Calculated properties

bare Cu(111), full inhibitor layer of methoxytrimethylsilane (bound by SiMe3(OMe) → SiC4H11O* + ½ H2), 1.48 nm² cell, 2.7 molecules per nm² by r2SCAN+rVV10 (remark: the full layer is bonded otherwise than a lone molecule; the full layer is unfavourable at 200 °C and 100 Pa; this layer may not form) => mean interatomic distance of the C-Cu bonds to the surface 2.20 Å, Bader charge of the largest adsorbed moiety of a molecule, averaged over the molecules -0.43 e, change in the cell's dipole moment from the uninhibited surface (positive if its positive end points outward) 1.41 e Å